First-principles data

Task: estimate the PBEsol result for the (11-20) surface of K6O2Se in P-31m (10.3 Å film).
Answer: calculated energy gap 0.77 eV

Task: estimate the r2SCAN result for the (11-20) hexagonal Co2Ge2Ni surface in P-6m2 (film thickness 5.8 Å) (remark: not the ground state).
Answer: WF 4.85 eV